DFT results

Formula, Space group, System, measured, Method, Remark, Result
CdMgCl₄ (cadmium magnesium chloride), -, free-standing 2D crystal, -, DFT-HSE06, -, electron affinity 3.29 eV
TaNbV2N4, Pmm2, +2% biaxial strain in the (001) plane, -, DFT-PBEsol, -, lattice constant a 2.905 Å; lattice constant b 5.608 Å; lattice constant c 4.847 Å; density 9.079 g/cm³; mean distance to the nearest neighbour 2.138 Å; shortest distance from N to its first shell of neighbours 2.127 Å
Mo₂SSe₂Te, P3m1, P3m1 order with 27% unlike pairs, -, PET-OMAD-S (machine-learned potential), doubtful: it includes the strain energy of another functional's geometry, energy relative to the P3m1 order with 8% unlike pairs 1.732 meV/atom
indium suboxide, Pn3̄m, at 2 GPa, -, r²SCAN+D3(BJ), -, density of states within about 0.2 eV of the Fermi level 0.390 states/eV per atom
VTiSi₂ (vanadium titanium silicide), Cmmm, -1.5% uniaxial strain along [001], -, DFT (LDA), -, volume 13.1 Å³ per atom
InGaSe3, -, "sheet, -1% uniaxial strain in its plane, at right angles to a shortest lattice vector", -, DFT-PBE, doubtful, ionization potential 6.16 eV
AlHf₂NbO₈ (aluminum hafnium niobium oxide), I4̄, -, -, DFT-PBEsol, doubtful: the cell is unstable against strain in DFT, elastic constant C11 421.9 GPa; elastic constant C12 175.2 GPa; elastic constant C13 115.3 GPa; elastic constant C33 347.7 GPa; elastic constant C44 -55.60 GPa
intermetallic Ru₂Pt, C2/m, +6.75% shear strain between [001] and [010], -, DFT-PBE, -, density of states within about 0.2 eV of the Fermi level 0.941 states/eV per atom
tetragonal yttrium oxychloride, -, +1.5% biaxial strain in the (001) plane, -, HSE06@PBE, -, computed smallest direct gap 6.657 eV
antimony sulfoiodide, Pnma, +2.25% uniaxial strain along [001], -, PBE+D3(BJ), -, longest distance from Sb to its first shell of neighbours 2.686 Å; mean transverse strain -0.468 %
YSc₃GaN₅ (yttrium scandium gallium nitride), R3m, -, -, PET-OMat-S (machine-learned potential), -, lowest optical phonon at the zone centre (negative if imaginary) 63.61 cm⁻¹
niobium disulfide, -, free-standing 2D crystal, -, DFT-PBE, without LO-TO splitting, top optical phonon 376 cm⁻¹
Mn₂Ba₂Sb₂O, P6₃/mmc, +1% biaxial strain in the (0001) plane, -, AM05, -, density of states within about 0.4 eV of the Fermi level 0.467 states/eV per atom; spin polarisation near the Fermi level -47.91 %; largest spin moment on one atom 4.200 μB
Sc₄In₂N₃Sb₃, P3m1, -, -, r²SCAN+rVV10, -, density of states within about 0.4 eV of the Fermi level 0.402 states/eV per atom
BiSbTe₃, -, "free-standing 2D crystal, -3% biaxial strain in its plane", -, r²SCAN+D4, doubtful, electron affinity 3.71 eV
BiSbSe₃, -, free-standing 2D crystal, -, DFT-PBEsol, -, mean in-plane Young's modulus of the sheet 64.18 N/m
rutile TiO2, P42/mnm, +2.25% shear strain between [100] and [001], "unstrained TiO2 (anatase, I41/amd): electron mass 1 m_e (single crystal)", mBJ, doubtful, mean electron mass 0.85 electron masses
Nb₄Ta₂CN₂, C2, -, -, DFT-r2SCAN, -, density of states within about 0.2 eV of the Fermi level 0.304 states/eV per atom
NbRuCo2, Pmm2, -, -, DFT-PBEsol, -, energy of formation -0.17 eV per atom
NbTaAs₂P₂, Cm, +3% uniaxial strain along [001], -, DFT-PBEsol, -, longest distance from Nb to its first shell of neighbours 3.276 Å; mean transverse strain -0.771 %
intermetallic LaAgZn, P6̄m2, "+2% uniaxial strain along [11-20], other dimensions held", -, revPBE+D3(BJ), -, "density of states within about 0.2 eV of the Fermi level 0.599 states/eV per atom; energy relative to the unstrained cell 3.541 meV/atom; uniaxial stress, positive in tension 2.398 GPa"
RbCsFCl, P4mm, +1.5% uniaxial strain along [110], -, SevenNet-l3i5 (machine-learned potential), -, "energy relative to the unstrained cell 0.631 meV/atom; uniaxial stress, positive in tension 0.370 GPa"
La₂BiTiO₆ (lanthanum bismuth titanium oxide), Fm3̄m, -, -, PET-OMat-S (machine-learned potential), -, volume 14.9 Å³ per atom
KNaAl2Te4, I422, -1.5% uniaxial strain along [001], -, DFT-r2SCAN, -, lowest optical phonon at the zone centre (negative if imaginary) 11.77 cm⁻¹